| Crystal | Symmetry | Theory | Volume [Å³ per atom] |
|---|---|---|---|
| ordered In0.4Al0.6P0.6As0.4 | Cm, #8 | PBEsol | 23.2 |
| Hf2ZrSnO8 | P-42m, #111 | MACE-MPA-0 (machine-learned potential) | 11.4 |